formula, case, functional, remark, log10 of the uptake rate on Ru(0001) over that on SiO2 (150 °C), log10 of the uptake rate on Ru(0001) over that on SiO2 (250 °C)
clean Ru(0001) surface versus an a-SiO₂ surface with 4.1 OH groups per nm², "initial uptake of tricarbonyl(trimethylenemethane)ruthenium after the inhibitor butylphosphonic acid (100 Pa; a layer with a one-molecule gap in each cell wherever it stays), precursor supplied at 10 Pa", transition-state theory on rev-vdW-DF2//r2SCAN+rVV10 (no better than guessing on published processes), "this method missed its lab check on sticking probabilities; first steps on ideal surfaces, not a film's selectivity; one patch of a glass that a learned potential made; the reference surface relaxed to a lower form; the slab has a lower form; this approach missed its lab check on selectivity; uptake on Ru(0001) is rough; uptake on SiO2 may be too high", -9.6, -7.7